Calculated properties

tetracalcium phosphate (P21, No. 4)
functional: r²SCAN
G: 45 GPa
E-modulus: 115 GPa

MnFeP2 (P21/m, No. 11)
functional: r²SCAN
G: 131 GPa
E-modulus: 299 GPa

TiNb2C3 (C2/m)
functional: r²SCAN
G: 212 GPa
E-modulus: 514 GPa

Mg3Cu3Ga8 (Immm, No. 71)
functional: r²SCAN
G: 37 GPa
E-modulus: 95 GPa

MgB2C2 (Cmce, No. 64)
functional: r²SCAN
G: 112 GPa
E-modulus: 274 GPa

Pt5AgSi (P4/mmm, No. 123)
functional: r²SCAN
G: 61.6 GPa
E-modulus: 169 GPa

Cs3Au3As2 (R-3m, No. 166)
functional: r²SCAN
G: 7 GPa
E-modulus: 18 GPa

wurtzite CuI (P63mc)
functional: r²SCAN
G: 16 GPa
E-modulus: 42 GPa

Sc4Ni3Si (Pmm2, No. 25)
functional: r²SCAN
G: 29 GPa
E-modulus: 79 GPa

CaFeAs2O7 (P21/c, No. 14)
functional: r²SCAN+U
G: 33 GPa
E-modulus: 85 GPa

palladium diphosphide (C2/c, No. 15)
functional: r²SCAN
G: 66 GPa
E-modulus: 167 GPa

Ta2CoB2 (Immm)
functional: r²SCAN
G: 204 GPa
E-modulus: 494 GPa

V5Si3B (P63/mcm, No. 193)
functional: r²SCAN
G: 155 GPa
E-modulus: 376 GPa

orthorhombic MnAl6
functional: r²SCAN
G: 69 GPa
E-modulus: 165 GPa

YCu2P2 (P-3m1, No. 164)
functional: r²SCAN
G: 47 GPa
E-modulus: 123 GPa

tristrontium silicate (I4/mcm, No. 140)
functional: r²SCAN
G: 57 GPa
E-modulus: 142 GPa

SrAuZn2Ge (I4mm, No. 107)
functional: r²SCAN
G: 34 GPa
E-modulus: 89 GPa

Tc2FeGa3 (P4/mmm, No. 123)
functional: r²SCAN
G: 74 GPa
E-modulus: 193 GPa

cobalt triphosphide (Im-3, No. 204)
functional: r²SCAN
G: 131 GPa
E-modulus: 307 GPa

Fe3NiSi (P213, No. 198)
functional: r²SCAN
G: 84 GPa
E-modulus: 219 GPa

defect chalcopyrite zinc aluminum telluride
functional: r²SCAN+rVV10
G: 23 GPa
E-modulus: 56 GPa

Mg2Al2S5 (P-3m1)
functional: r²SCAN+rVV10
G: 27 GPa
E-modulus: 67 GPa

ordered Sc0.25Ga0.75N (Cm, No. 8)
functional: r²SCAN
G: 80 GPa
E-modulus: 208 GPa

YMgCo2Ni2 (Imm2, No. 44)
functional: r²SCAN
G: 49 GPa
E-modulus: 129 GPa

SrIr2O6 (P-31m, No. 162)
functional: r²SCAN
G: 41 GPa
E-modulus: 109 GPa

Ba4Ir3O10 (Cmce, No. 64)
functional: r²SCAN
G: 48 GPa
E-modulus: 126 GPa

CrIrO4 (Cmmm, No. 65)
functional: r²SCAN
G: 114 GPa
E-modulus: 299 GPa

PtAg8 (I4/mmm, No. 139)
functional: r²SCAN
G: 36 GPa
E-modulus: 97 GPa

Cu2MnSn (Fm-3m)
functional: r²SCAN
G: 30 GPa
E-modulus: 83 GPa

pyrite-type magnesium ditelluride
functional: r²SCAN
G: 25 GPa
E-modulus: 63 GPa

Li2SrSiSe4 (I-42m)
functional: r²SCAN
G: 22 GPa
E-modulus: 55 GPa

RuOs (P-6m2, No. 187)
functional: r²SCAN
G: 242.5 GPa
E-modulus: 602 GPa